First-principles data

Crystal  Case  Functional  Remark  Result
*CH3 decomposition to *CH2 + *H over Ru(0001) already covered by 6.9 CH3/nm²  supercell area of 1.02 nm²  harmonic transition-state theory on r2SCAN+rVV10//rev-vdW-DF2  the same calculation in rev-vdW-DF2 missed its lab check on clean surfaces' barriers  200 °C forward rate constant, log10(k/s⁻¹) 6.6; 300 °C forward rate constant, log10(k/s⁻¹) 7.7; 400 °C forward rate constant, log10(k/s⁻¹) 8.5; log10 of the reverse rate constant in s⁻¹ at 300 °C, per site at unit coverages 8.2
the reaction Mo(C6H6)(CO)* → Mo(C6H6)* + CO* on Mo(110)  -  harmonic transition-state theory on rev-vdW-DF2  this method missed its lab check on barriers; close to its periodic image, so may depend on the cell's size; an earlier saddle may be higher  200 °C forward rate constant, log10(k/s⁻¹) 6.3; 300 °C forward rate constant, log10(k/s⁻¹) 7.6; 400 °C forward rate constant, log10(k/s⁻¹) 8.5